| compound | symmetry | case | theory | remark | result |
|---|---|---|---|---|---|
| Ti3WSSe7 | No. 6 | - | r2SCAN meta-GGA | - | electronic DOS in a window of about ±0.4 eV centered on the Fermi energy 0.411 states/eV per atom |
| SrCuAl2Si | No. 5 | - | DFT (PBEsol) | doubtful: it relaxed to a cell whose proportions differ from the given one's by over 8% | electronic DOS in a window of about ±0.4 eV centered on the Fermi energy 0.233 states/eV per atom; max. Γ phonon freq. (computed cell) 390.1 cm^-1 |
| Ca2ZnNi2 | No. 12 | - | HISS | - | electronic DOS in a window of about ±0.4 eV centered on the Fermi energy 0.344 states/eV per atom |
| Sc4TiVNi6 | No. 12 | - | optB86b-vdW | - | electronic DOS in a window of about ±0.4 eV centered on the Fermi energy 0.875 states/eV per atom |
| Y5Zn | No. 123 | - | DFT (PBEsol) | - | electronic DOS in a window of about ±0.4 eV centered on the Fermi energy 1.331 states/eV per atom |
| ScMn3Pb2 | P-3m1 | - | DFT (PBEsol) | not the ground state | electronic DOS in a window of about ±0.4 eV centered on the Fermi energy 0.928 states/eV per atom; spin polarization around the Fermi energy 4.48 %; modulus of rigidity (Hill average) 31.38 GPa; isotropic Young's modulus in the Voigt–Reuss–Hill (VRH) scheme 84.34 GPa; max. Γ phonon freq. (computed cell) 253.6 cm^-1; highest spin magnetic moment among all atomic sites 2.277 Bohr magnetons |
| ZrTiN2 | No. 174 | - | WC | - | electronic DOS in a window of about ±0.4 eV centered on the Fermi energy 0.590 states/eV per atom |
| TaSi7C2Ge6 | No. 44 | - | HSE06 hybrid DFT | - | electronic DOS in a window of about ±0.4 eV centered on the Fermi energy 0.175 states/eV per atom |
| TiSn3S6Te2 | No. 156 | -4.5% uniaxial strain along [11-20], other dimensions held | r2SCAN+D3(BJ) | - | electronic DOS in a window of about ±0.4 eV centered on the Fermi energy 0.275 states/eV per atom; energy relative to the unstrained structure 18.88 meV atom⁻¹; longitudinal stress in uniaxial tension (+) or compression (−) -5.815 GPa |
| Nb2TiSnS8 | No. 2 | -1.5% uniaxial strain along [001] | HSE06+D3(BJ) | - | electronic DOS in a window of about ±0.4 eV centered on the Fermi energy 0.342 states/eV per atom; energy relative to the unstrained structure 1.659 meV atom⁻¹; longitudinal stress in uniaxial tension (+) or compression (−) -1.872 GPa |
| Ge4As7N | No. 146 | - | DFT (PBEsol) | - | electronic DOS in a window of about ±0.4 eV centered on the Fermi energy 0.378 states/eV per atom |
| Ag2BrCl3 | No. 6 | - | r2SCAN+D3(BJ) | - | electronic DOS in a window of about ±0.4 eV centered on the Fermi energy 0.643 states/eV per atom |
| Ta3NbHf2C6 | P3m1 | on the lattice of Ta3NbTi2C6 | DFT (PBEsol) | - | electronic DOS in a window of about ±0.4 eV centered on the Fermi energy 0.275 states/eV per atom |
| TiAg2 | No. 191 | - | LDA (VWN) | - | electronic DOS in a window of about ±0.4 eV centered on the Fermi energy 0.830 states/eV per atom |
| rutile WO2 | P42/mnm | - | r2SCAN meta-GGA | - | electronic DOS in a window of about ±0.4 eV centered on the Fermi energy 0.270 states/eV per atom; max. Γ phonon freq. (computed cell) 727.0 cm^-1 |
| Ca3Mg2Al | No. 123 | - | LDA (VWN) | - | electronic DOS in a window of about ±0.4 eV centered on the Fermi energy 0.721 states/eV per atom |
| MnFeSi4 | No. 123 | - | HSE06 hybrid DFT | - | electronic DOS in a window of about ±0.4 eV centered on the Fermi energy 0.172 states/eV per atom; spin polarization around the Fermi energy 35.12 %; highest spin magnetic moment among all atomic sites 1.063 Bohr magnetons |
| BaSrBi10 | No. 12 | - | r2SCAN meta-GGA | doubtful: it relaxed to a cell whose proportions differ from the given one's by over 8% | electronic DOS in a window of about ±0.4 eV centered on the Fermi energy 0.425 states/eV per atom |
| PbGe13 | No. 119 | - | rSCAN | - | electronic DOS in a window of about ±0.4 eV centered on the Fermi energy 0.057 states/eV per atom |
| ZrTiAu2Al2 | No. 12 | - | DFT (PBEsol) | - | electronic DOS in a window of about ±0.4 eV centered on the Fermi energy 0.776 states/eV per atom; max. Γ phonon freq. (computed cell) 337.9 cm^-1 |
| V6C3N2 | No. 12 | - | WC | - | electronic DOS in a window of about ±0.4 eV centered on the Fermi energy 0.598 states/eV per atom |
| W2GeP | No. 35 | - | OFR2 | - | electronic DOS in a window of about ±0.4 eV centered on the Fermi energy 0.353 states/eV per atom |
| Ti5Cd | No. 10 | - | optB88-vdW | - | electronic DOS in a window of about ±0.4 eV centered on the Fermi energy 1.437 states/eV per atom |
| Nb3WO6 | No. 146 | - | r2SCAN+D3(BJ)-ATM | - | electronic DOS in a window of about ±0.4 eV centered on the Fermi energy 0.609 states/eV per atom |